Calculated properties

Within r²SCAN, B1 YTe is found to have a ratio of the second-greatest to the greatest of the three principal plasma energies of 1, a share of sunlight that a flat surface absorbs of 41 %, a transmittance of daylight through a film 200 nm thick of 1 %, a plasmonic quality −ε1/ε2 at 555 nm of 0.26, a reflectance at 555 nm of 29 % and a contrast of the reflectance between polarisations at 555 nm of 0 points.